Sn6AlGa2N3 in C2/m; HSE06; mean density of states in a window of roughly ±0.4 eV centred on E_F: 0.285 states/eV per atom
NbMo2SiC4 in P3m1, P3m1 ordering, 10% unlike pairs; HSE06; mean density of states in a window of roughly ±0.4 eV centred on E_F: 0.358 states/eV per atom
NbMnAl in P63/mmc, no spin; MS0; mean density of states in a window of roughly ±0.4 eV centred on E_F: 1.221 states/eV per atom
BaCa2Ag3O6 in C2/m, keeping the BaSr2Ag3O6 lattice; HISS+SOC; mean density of states in a window of roughly ±0.4 eV centred on E_F: 0.125 states/eV per atom
TiTa2NbO8 in C222; PBEsol; mean density of states in a window of roughly ±0.4 eV centred on E_F: 0.365 states/eV per atom
Pd2CoNiSb8 in P-1; PBEsol; mean density of states in a window of roughly ±0.4 eV centred on E_F: 0.463 states/eV per atom
PbGe14Si in P3m1; r2SCAN; mean density of states in a window of roughly ±0.4 eV centred on E_F: 0.092 states/eV per atom
Cu3Pb3Se5Te in P3m1, keeping the Sn3Pb3Se5Te lattice; HSE06; mean density of states in a window of roughly ±0.4 eV centred on E_F: 0.475 states/eV per atom
Ca4Al4P4CN3 in I4mm; r2SCAN-L; mean density of states in a window of roughly ±0.4 eV centred on E_F: 0.297 states/eV per atom
Ga3NSb2 in P3m1; HSE06; mean density of states in a window of roughly ±0.4 eV centred on E_F: 0.139 states/eV per atom
WV3O8 in Cmmm, ε_biax = +2% in the (001) plane, all other strains zero; r2SCAN; mean density of states in a window of roughly ±0.4 eV centred on E_F: 0.344 states/eV per atom; spin polarisation of the electronic states near the Fermi level: 99.15 %; maximum site-projected spin moment: 1.704 μ_B; energy relative to the unstrained structure: 12.63 meV per atom; mean in-plane normal stress in the tension-positive convention: 9.904 GPa
4Hb-TaS2, [1-100] axis strained uniaxially by -1.5%; rev-vdW-DF2; mean density of states in a window of roughly ±0.4 eV centred on E_F: 0.517 states/eV per atom; energy relative to the unstrained structure: 2.474 meV per atom; uniaxial normal stress (compression negative): -2.718 GPa
ZrW2MoSe3S5 in Pm, +1% [100] uniaxial strain, lateral dimensions fixed; rev-vdW-DF2; mean density of states in a window of roughly ±0.4 eV centred on E_F: 0.312 states/eV per atom; energy relative to the unstrained structure: 1.014 meV per atom; uniaxial normal stress (compression negative): 1.760 GPa
Ta7Co6 in R-3m; PBEsol; mean density of states in a window of roughly ±0.4 eV centred on E_F: 1.033 states/eV per atom
Co6Zn2CdSi3 in Cmmm; r2SCAN (remark: doubtful: a missing or small moment may come from starting with too little spin, or none); mean density of states in a window of roughly ±0.4 eV centred on E_F: 0.510 states/eV per atom
Mn3Pt5 in P2/m, under biaxial strain of +1% in the (001) plane; PBEsol; mean density of states in a window of roughly ±0.4 eV centred on E_F: 0.684 states/eV per atom; maximum site-projected spin moment: 3.648 μ_B; energy relative to the unstrained structure: 3.224 meV per atom; mean in-plane normal stress in the tension-positive convention: 3.668 GPa